Q: What does r2SCAN ΔSCF on r2SCAN+rVV10 geometries give for a surface Hf atom (bonded to 6 O, and to N of the adsorbate; 1.8 Å below the adsorbate-free surface's top heavy atom; one of 2 alike) beside the adsorbed product of the step O-Hf(C5H5)(NMe2)2* + O → O-Hf(C5H5)(NMe2)(NMeCH2)* + OH (earlier: HfCp(NMe2)3 binds at O-H and loses NMe2 as HNMe2) on hydroxylated (-111) surface of monoclinic HfO2 with 2.3 terminal and 2.3 bridging OH groups per nm² (adsorbate coverage of 0.76 per nm²) (remark: its lab check passed, but had no case like this; its calibration, in a metal, may not carry over; the product may have lower forms; less sure for a transition metal in a compound)?
A: The Hf 4f7/2 BE (vs. E_vac of the adsorbate-free surface, one-point calibration to experiment) is 21.27 eV.